Simulation summary

We ran r2SCAN meta-GGA on SrPdAs [Cmcm] (remark: doubtful) and found that its density of states within about 0.4 eV of the Fermi energy is 0.559 states/eV per atom.
We ran HSE06 hybrid DFT on substitutional Zr on the Sc site (next to 9 Ag and 1 Au) in tetragonal Ag3AuSc2 [P4mm] (site fraction 1/8) and found that its density of states within about 0.4 eV of the Fermi energy is 0.300 states/eV per atom.
When a neutral Ir vacancy in trigonal IrLaSr [P3m1] (27-site supercell) is calculated with GGA-PBEsol, the density of states within about 0.4 eV of the Fermi energy is 0.614 states/eV per atom.
When substitutional Se on the Te site (site 1 of 2) in tetragonal Sc4SiTe3 [I4/mmm] (site fraction 1/15) is calculated with r2SCAN+rVV10, the density of states within about 0.4 eV of the Fermi energy is 0.442 states/eV per atom.
When monoclinic NbTi2CrN4 [P2/m] is calculated with r2SCAN meta-GGA, the density of states within about 0.4 eV of the Fermi energy is 0.464 states/eV per atom, the DOS spin polarization near EF is 9.18 % and the maximum local spin moment is 2.329 μB.
We ran r2SCAN+D3(BJ) on In5Ga3Te8 [I4/mmm] and found that its density of states within about 0.4 eV of the Fermi energy is 0.391 states/eV per atom.
We ran HSE06 hybrid DFT on Ga substituting for Ge in Ca3Ru4Ge4 [I-43m] (1 in 12) and found that its density of states within about 0.4 eV of the Fermi energy is 0.361 states/eV per atom.
When orthorhombic Sn5Ag3Ba2 [C222] is calculated with GGA-PBEsol, the density of states within about 0.4 eV of the Fermi energy is 0.387 states/eV per atom.
We ran r2SCAN meta-GGA on neutral antisite Nb on the Ta sublattice in tetragonal NbTa2TiC4 [P4/mmm] (32-site supercell) and found that its density of states within about 0.4 eV of the Fermi energy is 0.310 states/eV per atom.
When substitutional Ti on the Sc site (8-fold site) in rhombohedral Ga2ZnAgSc4 [R-3m] (site fraction 1/16) is calculated with HISS, the density of states within about 0.4 eV of the Fermi energy is 0.409 states/eV per atom, the DOS spin polarization near EF is -3.87 % and the maximum local spin moment is 1.552 μB.
We ran r2SCAN-L on substitutional As on the S site (site 3 of 8) in rhombohedral WNbS4 [R3m] (site fraction 1/24) and found that its density of states within about 0.4 eV of the Fermi energy is 0.394 states/eV per atom.
When trigonal MoW4TaN6 [P3m1] is calculated with r2SCAN meta-GGA, the density of states within about 0.4 eV of the Fermi energy is 0.645 states/eV per atom.
When substitutional Cu on the Ru site in tetragonal Ru2SrGeAs [I4mm] (site fraction 1/10) is calculated with SG4, the density of states within about 0.4 eV of the Fermi energy is 0.439 states/eV per atom.
When Li substituting for Ag in Sr2AgGa3Al4 [P-4m2] (1 in 4) is calculated with HSE06 hybrid DFT (remark: doubtful), the density of states within about 0.4 eV of the Fermi energy is 0.218 states/eV per atom.
We ran GGA-PBEsol on the rhombohedral Co2Se3 (0001) surface [R-3c] (10.3 Å thick film) and found that its density of states within about 0.4 eV of the Fermi energy is 0.785 states/eV per atom.
When substitutional N on the O site in rutile RuO2 (N doping level: 6.25%) is calculated with r2SCAN meta-GGA, the density of states within about 0.4 eV of the Fermi energy is 0.594 states/eV per atom.
We ran vdW-DF-C09 on neutral O in an interstitial position in tetragonal Pt2YLa2 [P4/mbm] (30-site supercell) and found that its density of states within about 0.4 eV of the Fermi energy is 0.895 states/eV per atom.
When substitutional Si on the Ge site (9-fold site) in hexagonal Ni6ScGe4 [P-6m2] (site fraction 1/12) is calculated with SOGGA11, the density of states within about 0.4 eV of the Fermi energy is 0.517 states/eV per atom.
When neutral antisite Ni on the Pt sublattice (site 1 of 2) in rhombohedral Ni3Pt4 [R3] (28-site supercell) is calculated with GGA-PBEsol, the density of states within about 0.4 eV of the Fermi energy is 1.493 states/eV per atom, the DOS spin polarization near EF is -39.84 %, the net magnetic moment of the simulation cell (spin only) is 13.81 μB and the maximum local spin moment is 0.765 μB.
When substitutional In on the Pd site in trigonal Zn3Pd2PtZr3 [P31m] (site fraction 1/6) is calculated with DFT-LDA, the density of states within about 0.4 eV of the Fermi energy is 0.692 states/eV per atom.
We ran rVV10 on substitutional Sb on the vanadium site (site 1 of 2) in triclinic V2W2S7Se [P1] (site fraction 1/4) and found that its density of states within about 0.4 eV of the Fermi energy is 0.282 states/eV per atom, its DOS spin polarization near EF is -2.55 %, its net magnetic moment of the simulation cell (spin only) is 2.677 μB and its maximum local spin moment is 0.854 μB.
We ran HISS on substitutional Zn on the Ni site in D011 Al3Ni (site fraction 1/8) (remark: doubtful) and found that its density of states within about 0.4 eV of the Fermi energy is 0.207 states/eV per atom.
When YScRhPd [Imm2] is calculated with HSE06 hybrid DFT, the density of states within about 0.4 eV of the Fermi energy is 0.459 states/eV per atom and the energy of mixing ΔE_mix (reference states: Sc2RhPd and Y2RhPd, both in space group Fm-3m) is 36.90 meV per atom.
We ran rMS-RPBEl on FeCoNiAl [F-43m] and found that its density of states within about 0.4 eV of the Fermi energy is 0.771 states/eV per atom, its DOS spin polarization near EF is -59.36 % and its maximum local spin moment is 2.975 μB.
We ran DFT-LDA on tetragonal GaAg3Te4 [I-42m] and found that its density of states within about 0.4 eV of the Fermi energy is 0.576 states/eV per atom.
When neutral antisite W on the Ta sublattice in trigonal W2Nb3TaC3 [P3m1] (36-site supercell) is calculated with GGA-PBEsol, the density of states within about 0.4 eV of the Fermi energy is 0.392 states/eV per atom.
We ran HSE06 hybrid DFT on triclinic Ga3CdPd8 [P1] and found that its density of states within about 0.4 eV of the Fermi energy is 0.233 states/eV per atom and its energy of mixing ΔE_mix (reference states: Pd2Cd and Pd2Ga, both in space group C2/m) is -0.653 meV per atom.
We ran GGA-PBEsol on orthorhombic Cu3La2Ge [Fmmm] and found that its density of states within about 0.4 eV of the Fermi energy is 0.692 states/eV per atom.
When substitutional Si on the Ti site in tetragonal AgTi2 [I4/mmm] (site fraction 1/18) is calculated with GGA-PBEsol, the density of states within about 0.4 eV of the Fermi energy is 0.807 states/eV per atom.
When rhombohedral ZnCuPdCa [R3m] is calculated with WC, the density of states within about 0.4 eV of the Fermi energy is 0.410 states/eV per atom.
When substitutional S on the P site in tetragonal CuZr4P [P4/mcc] (site fraction 1/4) is calculated with HISS, the density of states within about 0.4 eV of the Fermi energy is 0.615 states/eV per atom.
When substitutional Sc on the In site in hexagonal InTi2N [P63/mmc] (site fraction 1/8) is calculated with optPBE-vdW, the density of states within about 0.4 eV of the Fermi energy is 0.605 states/eV per atom.